Simulation summary

* gaseous CoCl2(AsH3)⁺, quintet, cation of: (arsine)dichlorocobalt: PBE0-D3(BJ)//ωB97X-D3(BJ) (remark: the triplet is spin-contaminated, so the true gap may differ much; a ground state's spin is unsure) triplet–quintet electronic energy gap, E(triplet) − E(quintet) 0.11 eV